We ran SevenNet-l3i5 (machine-learned potential) on ZrTaSi3C5 [Cm] and found that its frequency of the lowest Γ-point optical mode (negative values denote imaginary frequencies) is 88.32 cm^-1.